| Formula | System | Functional | Remark | Quadrupole coupling C_Q of ¹⁷O [MHz] | Field-gradient asymmetry η |
|---|---|---|---|---|---|
| amorphous InGaZnO4 (cooled at 3 K/ps) | O atom (bonded to 1 In and 2 Ga; 3.57 Å from the defect) at an O vacancy holding one H (charge +1; as H on metal; the missing O was bonded to 1 In and 2 Ga; nearest metals Ga at 1.5 Å, Ga at 2.0 Å, In at 2.5 Å, In at 3.2 Å and Ga at 3.6 Å) | r2SCAN | such values missed their lab check; a learned potential made the glass; includes a lasting rearrangement of the glass | 4.83 | 0.41 |